First-principles data

Ga2SeTeS [#9] by BEEF-vdW → ΔE<sub>f</sub> -0.5 eV/atom
scandium molybdenum silicide (Sc<sub>2</sub>MoSi<sub>5</sub>) [I4mm] by AM05 (remark: doubtful: it includes the strain energy of another functional's geometry) → ΔE<sub>f</sub> -0.4 eV/atom